First-principles data

Cadmium-site gadolinium (Gd_Cd) in Cd3O2S (space group Cc, No. 9) (site 4a at 0.06 0.23 0.51, in the growth that favours it most) was studied in r2SCAN with HSE06 band edges (remark: further charges may be stable), where its formation energy (charge +1, Fermi level at VBM) equals -0.94 eV and its formation energy (charge 0, Fermi level at VBM) equals 0.19 eV.

The lead self-interstitial (Pb_i) in Ti3PbO7 (space group P21/m, No. 11) (in the growth that favours it most) was studied in r2SCAN with HSE06 band edges (remark: further charges may be stable), where its formation energy (charge +4, Fermi level at VBM) equals -3.25 eV and its formation energy (charge +2, Fermi level at VBM) equals -1.08 eV.

Lanthanum-site zirconium (Zr_La) in Zn2YLaAs2O2 (space group P4mm, No. 99) (in the growth that favours it most) was studied in r2SCAN with HSE06 band edges (remark: further charges may be stable), where its formation energy (charge +1, Fermi level at VBM) equals -0.15 eV and its formation energy (charge 0, Fermi level at VBM) equals 1.19 eV.

Within r2SCAN with HSE06 band edges, zirconium-site ruthenium (Ru_Zr) in ZrO2 (zirconia) (space group Pca21, No. 29) (in the growth that favours it most) is found to have a formation energy (charge +2, Fermi level at VBM) of -1.77 eV, a formation energy (charge +1, Fermi level at VBM) of -0.76 eV, a formation energy (charge 0, Fermi level at VBM) of 1.47 eV, a formation energy (charge -1, Fermi level at VBM) of 4.37 eV, a formation energy (charge -2, Fermi level at VBM) of 8.19 eV and a formation energy (charge -3, Fermi level at VBM) of 12.93 eV.

Within r2SCAN with HSE06 band edges, mercury-site gadolinium (Gd_Hg) in ordered Mg0.75Hg0.25O (space group Cmmm, No. 65) (in equilibrium with the phases into which the crystal would decompose) (remark: further charges may be stable) is found to have a formation energy (charge +1, Fermi level at VBM) of -0.89 eV and a formation energy (charge 0, Fermi level at VBM) of 1.25 eV.

Within r2SCAN with HSE06 band edges, La on Ba's site in BaAl(BO3)F2 (space group P-62c) (in the growth that favours it most) (remark: further charges may be stable) is found to have a formation energy (charge +1, Fermi level at VBM) of -3.99 eV, a formation energy (charge 0, Fermi level at VBM) of 3.20 eV, a formation energy (charge -1, Fermi level at VBM) of 10.27 eV, a formation energy (charge -2, Fermi level at VBM) of 18.15 eV and a formation energy (charge -3, Fermi level at VBM) of 25.95 eV.

Oxygen-site sulfur (S_O) in V2O5 (vanadium pentoxide) (space group Pnma, No. 62) (site 4c at 0.29 0.25 0.88, in equilibrium with the phases into which the crystal would decompose) was studied in r2SCAN+rVV10 with HSE06 band edges (remark: further charges may be stable), where its formation energy (charge +3, Fermi level at VBM) equals -1.41 eV.

Antisite selenium on the germanium sublattice (Se_Ge) in ordered GeTe0.25Se0.75 (space group R3m, No. 160) (site 9b at 0.16 0.84 0.33, in the growth that favours it most) was studied in r2SCAN+rVV10 with HSE06 band edges (remark: further charges may be stable), where its formation energy (charge 0, Fermi level at VBM) equals 1.55 eV and its formation energy (charge -2, Fermi level at VBM) equals 1.61 eV.

Sulfur-site fluorine (F_S) in hawleyite (cadmium sulfide) (in the growth that favours it most) was studied in r2SCAN with HSE06 band edges (remark: further charges may be stable), where its formation energy (charge -1, Fermi level at VBM) equals 3.58 eV.

Titanium-site aluminum (Al_Ti) in Ti2HfCaO7 (space group P-1, No. 2) (site 2i at 0.37 0.13 0.75, in the growth that favours it most) was studied in r2SCAN with HSE06 band edges, where its formation energy (charge 0, Fermi level at VBM) equals 1.59 eV.

Within r2SCAN with HSE06 band edges, scandium-site manganese (Mn_Sc) in TiSc2CaO6 (space group R3, No. 146) (site 3a at 0 0 0.22, in the growth that favours it most) (remark: further charges may be stable) is found to have a formation energy (charge 0, Fermi level at VBM) of 0.40 eV.

Cl on O's site in Hf3O3N2 (space group Cm) (site 2a at 0.91 0 0.82, in the growth that favours it most) was studied in r2SCAN with HSE06 band edges, where its formation energy (charge +1, Fermi level at VBM) equals -0.94 eV, its formation energy (charge 0, Fermi level at VBM) equals 2.33 eV and its formation energy (charge -1, Fermi level at VBM) equals 5.89 eV.

Within r2SCAN with HSE06 band edges, Ni on Ba's site in rhombohedral BaTiO3 (space group R3m) (in the growth that favours it most) is found to have a formation energy (charge +2, Fermi level at VBM) of -0.82 eV.

The radium self-interstitial (Ra_i) in In2Ra2O5 (space group Ima2, No. 46) (in the growth that favours it most) was studied in r2SCAN with HSE06 band edges (remark: further charges may be stable), where its formation energy (charge +2, Fermi level at VBM) equals -0.54 eV.

Antisite oxygen on the fluorine sublattice (O_F) in rhombohedral yttrium oxyfluoride (in the growth that favours it most) was studied in r2SCAN with HSE06 band edges, where its formation energy (charge +2, Fermi level at VBM) equals -0.85 eV, its formation energy (charge +1, Fermi level at VBM) equals -0.13 eV, its formation energy (charge 0, Fermi level at VBM) equals 1.58 eV and its formation energy (charge -1, Fermi level at VBM) equals 2.86 eV.

Gallium-site iron (Fe_Ga) in Al2GaN3 (space group Cc, No. 9) (in the growth that favours it most) was studied in r2SCAN with HSE06 band edges, where its formation energy (charge +3, Fermi level at VBM) equals 0.15 eV, its formation energy (charge +2, Fermi level at VBM) equals 0.11 eV and its formation energy (charge +1, Fermi level at VBM) equals 0.48 eV.

Within r2SCAN with HSE06 band edges, La vacancy in Ba2LaSbO6 (space group R-3) (in the growth that favours it most) is found to have a formation energy (charge +3, Fermi level at VBM) of 0.91 eV and a formation energy (charge +2, Fermi level at VBM) of 1.56 eV.

Cr on Mg's site in Mg2ZnN2 (space group I4/mmm) (in equilibrium with the phases into which the crystal would decompose) was studied in r2SCAN with HSE06 band edges (remark: further charges may be stable), where its formation energy (charge +4, Fermi level at VBM) equals 0.18 eV.

Antisite barium on the lanthanum sublattice (Ba_La) in ZnLa2BaO5 (space group I4/mcm, No. 140) (in the growth that favours it most) was studied in r2SCAN with HSE06 band edges (remark: further charges may be stable), where its formation energy (charge 0, Fermi level at VBM) equals 1.20 eV and its formation energy (charge -1, Fermi level at VBM) equals 1.83 eV.

Within r2SCAN with HSE06 band edges, the lithium self-interstitial (Li_i) in CuLiO (space group I4/mmm, No. 139) (in the growth that favours it most) (remark: further charges may be stable) is found to have a formation energy (charge +1, Fermi level at VBM) of 0.38 eV and a formation energy (charge 0, Fermi level at VBM) of 1.54 eV.

Within r2SCAN with HSE06 band edges, magnesium-site vanadium in ordered Mg0.5Cd0.25Zn0.25O (space group I-42m, No. 121) (in the growth that favours it most) (remark: further charges may be stable) is found to have a formation energy (charge +3, Fermi level at VBM) of -5.22 eV, a formation energy (charge +2, Fermi level at VBM) of -4.00 eV and a formation energy (charge +1, Fermi level at VBM) of -1.87 eV.

Niobium-site tungsten (W_Nb) in InNbO4 (indium niobate) (space group P2/c, No. 13) (in the growth that favours it most) was studied in r2SCAN with HSE06 band edges, where its formation energy (charge +1, Fermi level at VBM) equals -3.64 eV, its formation energy (charge 0, Fermi level at VBM) equals 0.22 eV, its formation energy (charge -1, Fermi level at VBM) equals 5.01 eV and its formation energy (charge -2, Fermi level at VBM) equals 9.83 eV.

Nb on U's site in Ba2CaUO6 (space group C2/m) (in the growth that favours it most) was studied in r2SCAN with HSE06 band edges, where its formation energy (charge 0, Fermi level at VBM) equals 1.01 eV and its formation energy (charge -1, Fermi level at VBM) equals 2.03 eV.

Boron-site germanium (Ge_B) in h-boron nitride (in the growth that favours it most) was studied in r2SCAN+rVV10 with HSE06 band edges (remark: The perfect crystal gains by a distortion that a defect or a carrier set off in another calculation, so it is probably unstable at 0 K, and these numbers are for the undistorted form), where its formation energy (charge +1, Fermi level at VBM) equals 1.62 eV.